Computed values

At the PBEsol level, CaLa2P in R-3m shows a Θ$_{D}$ (elastic) of 173.7 K.
According to PBEsol, SmOs$_{2}$(10$\bar{1}$0) surface in P6$_{3}$/mmc (4.6 Å film) has a density of electronic states g(E) within roughly 0.2 eV on either side of the Fermi level of 4.367 states/eV per atom, a degree of spin polarisation around E$_{F}$ of 73.10 % and a largest local magnetic moment (spin contribution) of 5.574 Bohr magnetons.
At the r2SCAN+rVV10 level, neutral germanium on the silicon site (Ge$_{\mathrm{Si}}$) (next to 4 Ge) in ordered Si$_{0.5}$Ge$_{0.5}$ in R3 (32-atom cell, Ge-rich) shows a formation enthalpy of 0.33 eV.
According to PBEsol+D3, an indium atom occupying a boron lattice site (In$_{\mathrm{B}}$) (next to 2 C) in rhombohedral B$_{13}$C$_{2}$ (1 in 26) (remark: doubtful: it includes the strain energy of another functional's geometry) has an energy of substitution of 2.66 eV.
At the PBEsol level, a cadmium atom occupying a gallium lattice site (Cd$_{\mathrm{Ga}}$) in GaAl$_{3}$As$_{2}$Sb$_{2}$ in P3m1 (1 in 4) shows an energy of substitution of 0.51 eV.
According to MVS, a neutral Te vacancy (4-fold site) in Sc4SbTe4 in C2/m (27-atom cell) has a density of electronic states g(E) within roughly 0.4 eV on either side of the Fermi level of 0.504 states/eV per atom.
At the PBEsol level, Ba$_{3}$Zn$_{2}$Ge$_{2}$ in Immm shows a density of electronic states g(E) within roughly 0.4 eV on either side of the Fermi level of 0.628 states/eV per atom.
According to r2SCAN+D3(BJ), an isolated sheet of ScHf$_{3}$Te$_{8}$ in C2/m (1 layer) has a density of electronic states g(E) within roughly 0.2 eV on either side of the Fermi level of 0.190 states/eV per atom.
According to r2SCAN+rVV10, NbWCo$_{4}$ in F$\bar{4}$3m has a theoretical E$_{g}$ of 0.00 eV.
According to PBEsol+DMFT, VWMo$_{2}$Si$_{8}$(0 1 0) surface in Cmm2 (3.9 Å film) has a largest persistent d-electron local moment in the paramagnet of 0.550 Bohr magnetons, a largest instantaneous d-electron local moment of 1.929 Bohr magnetons and a quasiparticle mass enhancement factor m*/m$_{b}$ of 1.127.
At the r2SCAN level, neutral yttrium on the calcium site (Y$_{\mathrm{Ca}}$) (8-fold site) in Ca$_{3}$YPt$_{4}$ in I4/mmm (32-atom cell, from the pure elements) (remark: doubtful) shows a formation enthalpy of -1.05 eV.
At the PBEsol level, a nitrogen atom occupying a carbon lattice site (N$_{\mathrm{C}}$) (next to 3 Mo and 1 Si) in MoSi$_{2}$C$_{3}$ in P6$_{3}$mc (1 in 24) shows a density of electronic states g(E) within roughly 0.4 eV on either side of the Fermi level of 0.331 states/eV per atom.
According to r2SCAN, Co$_{5}$Pd(10$\bar{1}$0) surface in P$\bar{3}$m1 (6.6 Å film) has a density of electronic states g(E) within roughly 0.2 eV on either side of the Fermi level of 0.878 states/eV per atom, a degree of spin polarisation around E$_{F}$ of -66.66 % and a largest local magnetic moment (spin contribution) of 2.173 Bohr magnetons.
According to LDA, a neutral rubidium interstitial (Rb$_{\mathrm{i}}$) in Rb$_{3}$CoH$_{6}$ in Fm$\bar{3}$m (40-atom cell, from the pure elements) (remark: doubtful: it includes the strain energy of another functional's geometry) has a formation enthalpy of 3.53 eV.
According to PBEsol, SrCaCo4B4 in F222 has a density of electronic states g(E) within roughly 0.4 eV on either side of the Fermi level of 0.308 states/eV per atom.
According to PBEsol, a chlorine atom occupying a sulfur lattice site (Cl$_{\mathrm{S}}$) in CdZn$_{2}$STe$_{2}$ in Imm2 (1 in 5) has an energy of substitution of 0.80 eV.
At the r2SCAN level, a neutral scandium vacancy defect (Vac$_{\mathrm{Sc}}$) in Sc$_{3}$ZrO in Pm$\bar{3}$m (40-atom cell) shows an average outward displacement of the defect's nearest neighbors of 0.162 Å and a largest host-atom relaxation distance of 0.162 Å.
At the LDA level, YSc$_{2}$N$_{3}$(0 0 1) surface in P4/nmm (13.8 Å film) (remark: doubtful: it includes the strain energy of another functional's geometry) shows a γ$_{surf}$ of 1.04 J/m².
According to PET-OMAD-S (machine-learned potential), Y$_{2}$IrSi$_{2}$ in C2/m has a Voigt–Reuss–Hill shear modulus of 66.09 GPa, an E$_{Hill}$ of 164.8 GPa, a Poisson's ratio ν$_{H}$ in the Hill approximation of 0.247, a polycrystalline longitudinal elastic wave velocity v$_{l}$ of 5.149 km s⁻¹, a v$_{t}$ (polycrystal) of 2.986 km s⁻¹ and a Θ$_{D}$ (elastic) of 369.1 K.
According to HSE06, Zr$_{5}$Fe$_{4}$Co in P4/mmm has a total magnetic moment per atom of 0.49 μB per atom.
At the PBEsol level, Ti$_{2}$TaNbC$_{4}$(1 1 0) surface in P4mm (11.0 Å film) shows a density of electronic states g(E) within roughly 0.2 eV on either side of the Fermi level of 0.313 states/eV per atom.
According to r2SCAN, Zr$_{4}$In$_{2}$N(0 0 1) surface in I4$_{1}$/amd (13.8 Å film) has a work function Φ of 3.88 eV.
At the r2SCAN level, orthorhombic perovskite barium hafnium sulfide(0 0 1) surface (3.5 Å film) shows a theoretical E$_{g}$ of 0.98 eV.
According to PBEsol, a slab model of the (11$\bar{2}$0) surface of CoCuSn$_{4}$ (about 9 Å thick ({110} on the underlying cubic axes), with Ag for the outermost Sn) has a work function Φ of 4.37 eV.